Computed values

1. GaAs, ($\mathrm{Ga_{As}}$–$\mathrm{Ga_{As}}$) defect complex, charge 0, spin 1, about Cs symmetry, nucleus: As with 4 Ga at 2.44 to 2.46 Å, 4.11 Å from the atom with the most spin, mean of 2 alike: HSE06 hybrid DFT (remark: the ground state is unsure) quadrupole coupling eQVzz/h of ⁷⁵As 15.8 MHz, field-gradient asymmetry η 0.38, net spin on the atom (in its Voronoi cell) 0.040 electrons, net s spin on the atom (in its PAW sphere) 0.002 electrons, net p spin on the atom (in its PAW sphere) 0.020 electrons, net d spin on the atom (in its PAW sphere) 0.001 electrons